Simulation summary

Compound & Space group & Case & Theory & Remark & ΔE_sub [eV] \\
\hline
VNiGa & P-6m2 & Pb substituting for Ga, 1 in 12 & vdW-DF-C09 & doubtful: it includes the strain energy of another functional's geometry & 2.41 \\